ordered Sn0.5Ge0.25Si0.25 [No. 115] / GFN1-xTB (tight binding) / G_Hill: 15.83 GPa / Young's modulus E in the Hill approximation: 43.96 GPa / C11: 82.78 GPa / C12: 60.32 GPa / C13: 55.31 GPa / C33: 84.05 GPa
In5As4Sb [Imm2] / PBEsol / G_Hill: 25.10 GPa / Young's modulus E in the Hill approximation: 64.94 GPa / isotropic Poisson ratio (VRH): 0.293 / theoretical Vickers hardness (H_v, empirical model): 3.791 GPa / longitudinal sound velocity v_l (polycrystalline): 3.908 km s⁻¹ / polycrystalline transverse sound velocity: 2.113 km s⁻¹
La2Sc2Sn2N [No. 139] / PET-MAD-S 1.6 (machine-learned potential) / G_Hill: 36.75 GPa / Young's modulus E in the Hill approximation: 91.01 GPa / C11: 112.3 GPa / C12: 46.03 GPa / C13: 28.03 GPa / C33: 97.21 GPa
Pd10ZnAg [No. 12] / MACE-MPA-0 (machine-learned potential) / G_Hill: 43.91 GPa / Young's modulus E in the Hill approximation: 119.2 GPa / isotropic Poisson ratio (VRH): 0.357 / longitudinal sound velocity v_l (polycrystalline): 4.240 km s⁻¹ / polycrystalline transverse sound velocity: 1.997 km s⁻¹ / elastic Debye temperature θ_D: 268.1 K
Ti2RhPtAl2 [No. 187] / SevenNet-l3i5 (machine-learned potential) / G_Hill: 27.67 GPa / Young's modulus E in the Hill approximation: 78.92 GPa / C11: 238.1 GPa / C12: 187.8 GPa / C13: 123.4 GPa / C33: 257.6 GPa
CaBi2TiO6 [R3] / MACE-MPA-0 (machine-learned potential) / G_Hill: 32.10 GPa / Young's modulus E in the Hill approximation: 84.68 GPa / C11: 165.1 GPa / C12: 106.0 GPa / C13: 31.04 GPa / C33: 96.23 GPa
Hf6CuAg5 [No. 35] / PET-MAD-S 1.6 (machine-learned potential) / G_Hill: 49.35 GPa / Young's modulus E in the Hill approximation: 129.7 GPa / maximum zone-centre vibrational frequency of the computational cell: 170.3 cm-1 / ΔH_mix relative to HfCu (P4/nmm) and HfAg (P4/nmm): 13.88 meV per atom / isotropic Poisson ratio (VRH): 0.314 / longitudinal sound velocity v_l (polycrystalline): 3.850 km s⁻¹
ordered TlO3Br0.5Cl0.5 [No. 160] / MACE-MPA-0 (machine-learned potential) (remark: doubtful: it relaxed to a cell whose proportions differ from the given one's by over 8%) / G_Hill: 7.17 GPa / Young's modulus E in the Hill approximation: 18.94 GPa / C11: 41.31 GPa / C12: 21.06 GPa / C13: 13.37 GPa / C33: 14.09 GPa
B2NP [Pmn21] / PET-OMAD-S (machine-learned potential) / G_Hill: 182.5 GPa / Young's modulus E in the Hill approximation: 429.0 GPa / isotropic Poisson ratio (VRH): 0.176 / theoretical Vickers hardness (H_v, empirical model): 27.55 GPa / longitudinal sound velocity v_l (polycrystalline): 11.96 km s⁻¹ / polycrystalline transverse sound velocity: 7.500 km s⁻¹
AuZn4 [No. 139] / MACE-MPA-0 (machine-learned potential) / G_Hill: 15.76 GPa / Young's modulus E in the Hill approximation: 44.37 GPa / isotropic Poisson ratio (VRH): 0.408 / longitudinal sound velocity v_l (polycrystalline): 3.233 km s⁻¹ / polycrystalline transverse sound velocity: 1.276 km s⁻¹ / elastic Debye temperature θ_D: 171.8 K
Bi2SbAsSe2Te4 [Pm] / PET-OMAD-S+D3(BJ) (machine-learned potential) / G_Hill: 21.79 GPa / Young's modulus E in the Hill approximation: 56.74 GPa / maximum zone-centre vibrational frequency of the computational cell: 175.9 cm-1 / isotropic Poisson ratio (VRH): 0.302
ordered In0.5Ga0.25Al0.25Sb [No. 121] / PBEsol / G_Hill: 24.48 GPa / Young's modulus E in the Hill approximation: 62.58 GPa / C11: 69.58 GPa / C12: 35.84 GPa / C13: 35.79 GPa / C33: 69.13 GPa
ordered La3GeSe0.5S1.5 [No. 5] / PET-OMAD-S (machine-learned potential) / G_Hill: 20.10 GPa / Young's modulus E in the Hill approximation: 55.10 GPa / maximum zone-centre vibrational frequency of the computational cell: 227.5 cm-1 / ΔH_mix relative to La3GeSe2 (Immm) and La3GeS2 (Immm): 0.381 meV per atom / isotropic Poisson ratio (VRH): 0.370 / longitudinal sound velocity v_l (polycrystalline): 4.061 km s⁻¹
Ag3AsSe4 [P-43m] / PET-OMAD-S (machine-learned potential) / G_Hill: 10.70 GPa / Young's modulus E in the Hill approximation: 30.13 GPa / C11: 61.99 GPa / C12: 50.71 GPa / C44: 16.41 GPa / isotropic Poisson ratio (VRH): 0.408
YLu2Cd3 [No. 164] / PET-OMat-S (machine-learned potential) / G_Hill: 29.02 GPa / Young's modulus E in the Hill approximation: 74.61 GPa / maximum zone-centre vibrational frequency of the computational cell: 136.1 cm-1 / ΔH_mix relative to YCd (Pm-3m) and LuCd (Pm-3m): 0.835 meV per atom / isotropic Poisson ratio (VRH): 0.286 / longitudinal sound velocity v_l (polycrystalline): 3.375 km s⁻¹
ordered Ba0.5Sr1.5Ag2Se3 [No. 8] / SevenNet-0 (machine-learned potential) / G_Hill: 14.62 GPa / Young's modulus E in the Hill approximation: 38.99 GPa / maximum zone-centre vibrational frequency of the computational cell: 151.6 cm-1 / ΔH_mix relative to Ba2Ag2Se3 (C2/m) and Sr2Ag2Se3 (C2/m): -5.388 meV per atom / isotropic Poisson ratio (VRH): 0.333 / longitudinal sound velocity v_l (polycrystalline): 3.196 km s⁻¹
ZrTaNiSi3 [Amm2] / PET-OMat-S (machine-learned potential) / G_Hill: 73.01 GPa / Young's modulus E in the Hill approximation: 186.0 GPa / isotropic Poisson ratio (VRH): 0.274 / longitudinal sound velocity v_l (polycrystalline): 5.639 km s⁻¹ / polycrystalline transverse sound velocity: 3.147 km s⁻¹ / elastic Debye temperature θ_D: 417.6 K
Fe3PtPd2 [No. 65] / MACE-MPA-0 (machine-learned potential) / G_Hill: 77.46 GPa / Young's modulus E in the Hill approximation: 203.2 GPa / isotropic Poisson ratio (VRH): 0.312 / longitudinal sound velocity v_l (polycrystalline): 4.999 km s⁻¹ / polycrystalline transverse sound velocity: 2.615 km s⁻¹ / elastic Debye temperature θ_D: 360.8 K
Pb4S3Se [C2/m] / r2SCAN / G_Hill: 31.23 GPa / Young's modulus E in the Hill approximation: 79.02 GPa / isotropic Poisson ratio (VRH): 0.265 / longitudinal sound velocity v_l (polycrystalline): 3.580 km s⁻¹ / polycrystalline transverse sound velocity: 2.024 km s⁻¹ / elastic Debye temperature θ_D: 222.5 K
Ag2O3 [No. 43] / PBEsol / G_Hill: 36.67 GPa / Young's modulus E in the Hill approximation: 97.07 GPa / isotropic Poisson ratio (VRH): 0.324 / longitudinal sound velocity v_l (polycrystalline): 4.449 km s⁻¹ / polycrystalline transverse sound velocity: 2.272 km s⁻¹
Rb2AuBi [No. 63] / PET-OMat-S (machine-learned potential) / G_Hill: 6.28 GPa / Young's modulus E in the Hill approximation: 16.46 GPa / isotropic Poisson ratio (VRH): 0.310 / longitudinal sound velocity v_l (polycrystalline): 1.989 km s⁻¹ / polycrystalline transverse sound velocity: 1.044 km s⁻¹ / elastic Debye temperature θ_D: 100.4 K
ScAu2Ga [No. 225] / PET-OMAD-S (machine-learned potential) / G_Hill: 14.86 GPa / Young's modulus E in the Hill approximation: 42.72 GPa / C11: 119.7 GPa / C12: 110.6 GPa / C44: 30.95 GPa / isotropic Poisson ratio (VRH): 0.437
MnPd5 [Cmmm] / MACE-MPA-0 (machine-learned potential) / G_Hill: 52.53 GPa / Young's modulus E in the Hill approximation: 140.3 GPa / isotropic Poisson ratio (VRH): 0.336 / longitudinal sound velocity v_l (polycrystalline): 4.482 km s⁻¹ / polycrystalline transverse sound velocity: 2.228 km s⁻¹ / elastic Debye temperature θ_D: 299.5 K
W2Nb2CN3 [Amm2] / MACE-MPA-0 (machine-learned potential) / G_Hill: 109.6 GPa / Young's modulus E in the Hill approximation: 292.8 GPa / isotropic Poisson ratio (VRH): 0.336 / longitudinal sound velocity v_l (polycrystalline): 6.076 km s⁻¹ / polycrystalline transverse sound velocity: 3.022 km s⁻¹ / elastic Debye temperature θ_D: 460.9 K